{"compound": "tetragonal MnSrSi2", "space_group": "I4/mmm", "system": "at 2 GPa", "method": "GGA-PBE", "volumetric strain [%]": -3.249}
{"compound": "Ca2NbSnO6", "space_group": "I4/m", "system": "at 2.5 GPa", "method": "r²SCAN", "volumetric strain [%]": -1.602}